Calculated properties

Compound	Case	Functional	Remark	¹¹⁵In quadrupolar coupling constant C_Q [MHz]
a-InGaO (In:Ga = 2:1)	In atom (bonded to 5 O; to 6 O without the defect; 2.14 Å from the defect) at an O vacancy (charge +2; the missing O was bonded to 3 In and 1 Ga; nearest metals Ga at 1.8 Å, In at 2.1 Å, In at 2.1 Å, In at 2.6 Å and Ga at 3.8 Å)	HSE06 on r2SCAN geometries	such values missed their lab check, which had only other elements; a learned potential made the glass; includes a lasting rearrangement of the glass	-186